First-principles data

NiPtZn2 in Fm-3m by r2SCAN meta-GGA -> interband ε2 (3 eV) 9.6, interband ε2 (5 eV) 7.1
monoclinic Ga1 In1 in No. 11 by r2SCAN meta-GGA -> interband ε2 (0.5 eV) 69, interband ε2 (0.75 eV) 62, interband ε2 (1 eV) 51, interband ε2 (1.25 eV) 53, interband ε2 (1.5 eV) 54, interband ε2 (2 eV) 25
ZrAu2Zn8 in Immm by r2SCAN meta-GGA -> interband ε2 (3 eV) 18, interband ε2 (5 eV) 4.8
MgAgIn14 in P4/mmm by r2SCAN meta-GGA -> interband ε2 (3 eV) 4.2, interband ε2 (5 eV) 1.0
hexagonal Ge2 In3 Ir1 Sr3 in No. 189 by r2SCAN meta-GGA -> interband ε2 (3 eV) 13, interband ε2 (5 eV) 6.2
orthorhombic Fe2 Ir1 Ni1 in No. 65 by r2SCAN meta-GGA -> interband ε2 (3 eV) 22, interband ε2 (5 eV) 6.2
hexagonal Ge3 Sr1 Ti1 in No. 194 by r2SCAN meta-GGA -> interband ε2 (0.5 eV) 36, interband ε2 (0.75 eV) 34, interband ε2 (1 eV) 29, interband ε2 (1.25 eV) 29, interband ε2 (1.5 eV) 22, interband ε2 (2 eV) 16
tetragonal Mo4 Sc1 in No. 87 by r2SCAN meta-GGA -> interband ε2 (0.5 eV) 89, interband ε2 (0.75 eV) 57, interband ε2 (1 eV) 41, interband ε2 (1.25 eV) 39, interband ε2 (1.5 eV) 42, interband ε2 (2 eV) 30